Calculated properties

crystal & symmetry & system & method & remark & result \\
\hline
orthorhombic BeSiN2 & Pna21 & V_Si & r²SCAN with HSE06 band edges & - & unpaired electrons (charge -3) 1; unpaired electrons (charge -4) 0.00 \\
cristobalite-type BAsO4 & - & H_i & r²SCAN with HSE06 band edges & - & unpaired electrons (charge +1) 0.00; unpaired electrons (charge 0) 1; unpaired electrons (charge -1) 0.00 \\
Ag3TaS4 & P-43m & Ag on Ta's site & r²SCAN+rVV10 with HSE06 band edges & further charges may be stable & unpaired electrons (charge +1) 3; unpaired electrons (charge 0) 2; unpaired electrons (charge -1) 3; unpaired electrons (charge -2) 2; unpaired electrons (charge -3) 1 \\
Sr3Si2As4 & C2/c & V_Sr, site multiplicity 4, Wyckoff letter e, coordinates 0 0.06 0.25 & r²SCAN+rVV10 with HSE06 band edges & further charges may be stable & unpaired electrons (charge +1) 1; unpaired electrons (charge 0) 0.00; unpaired electrons (charge -2) 0.00 \\